Calculated properties

According to DFT-PBEsol, ordered Ba$_{0.75}$Sr$_{0.25}$ (P$\bar{6}$m2, No. 187) has an E$_{form}$ of 0.01 eV/atom. At the DFT (r2SCAN) level, Ag$_2$MgPd$_3$ (P$\bar{3}$m1, No. 164) shows an E$_{form}$ of -0.32 eV/atom. At the rev-vdW-DF2 level, MoSi$_2$Ti (Immm, No. 71) shows an E$_{form}$ of -0.30 eV/atom. According to PET-OMAD-S (machine-learned potential), AlAsBi$_4$Ga$_4$ (R3m, No. 160) has an E$_{form}$ of 0.03 eV/atom. At the r2SCAN+D4 level, Bi$_2$Cu$_2$O$_2$SSe (P4mm, No. 99) shows an E$_{form}$ of -0.82 eV/atom. At the PET-OMAD-S (machine-learned potential) level, AlBeGaSeTe$_3$ (P1, No. 1) shows an E$_{form}$ of -0.42 eV/atom. At the DFT (LDA) level, Li$_2$NaP (R3m, No. 160) shows an E$_{form}$ of -0.56 eV/atom. At the DFT (r2SCAN) level, AlMg$_3$Sc$_3$Zn$_2$ (P$\bar{6}$2m, No. 189) shows an E$_{form}$ of -0.23 eV/atom.